* Sc4SiPS2 (I-4m2, #119): MACE-MPA-0 (machine-learned potential) C44 45.07 GPa, Voigt-Reuss-Hill Poisson ratio ν_VRH 0.210, longitudinal sound velocity vl (polycrystalline) 7.123 km/s, S-wave velocity of the polycrystalline material 4.315 km/s, elastic-constant Debye temperature TD 535.8 K
* BiSc2S (R-3m, #166): DFT-HSE06 DOS near EF (about ±0.2 eV) 0.409 states/eV per atom, average vF 5.465 10⁵ m/s
* Ge2N2O (Cmc21, #36), Re atom occupying a Ge lattice site (Re_Ge), 25% Re: vdW-DF-C09 net spin magnetization integrated over the cell 0.996 μB, largest on-site spin moment 0.654 μB
* In2Ti2N (R-3m, #166): DFT-r2SCAN DOS near EF (about ±0.4 eV) 0.510 states/eV per atom
* NaPoSe2 (I41/amd, #141): DFT-HSE06 DOS near EF (about ±0.4 eV) 0.158 states/eV per atom
* Mg3S2Se (Immm, #71), (010) face, 5.3 Å film: DFT-r2SCAN surface formation energy 0.40 J/m^2
* Cr3Zn2O8 (C2/m, #12), (100) face, 14.2 Å film: DFT-HSE06 total magnetic moment per atom 0.46 μB per atom
* NbHfAlO6 (P42nm, #102), N atom occupying an O lattice site (N_O) (site 1 of 3), 8.33% N: DFT-PBEsol net spin magnetization integrated over the cell 1 μB, largest on-site spin moment 0.618 μB
* Ga3VHf4 (I4/mcm, #140): DFT-HSE06 computed band-gap energy 0.00 eV
* SrCo2PAs (I4mm), (100) surface, 7.6 Å film: DFT-PBEsol DOS near EF (about ±0.2 eV) 0.569 states/eV per atom, largest on-site spin moment 0.000 μB
* Au3Ag2In2 (C2/m), (001) surface, 12.9 Å film: DFT-r2SCAN E_vac − EF 4.70 eV
* A15 IrCr3: DFT-PBEsol DOS near EF (about ±0.4 eV) 1.351 states/eV per atom